Calculated properties

amorphous InGaZnO4 (quenching rate = 270 K/ps) with one O atom replaced by F, O site originally coordinated by Ga (1.84 Å), two Zn (2.05 and 2.18 Å) and In (2.14 Å) by HISS (remark: a learned potential made the glass; not checked against measurements; one site in one model) -> Fermi level, counted upwards from the conduction band minimum, at which the ion takes two electrons and parts into a neutral O vacancy and a distant ion (charge +1) 0.05 eV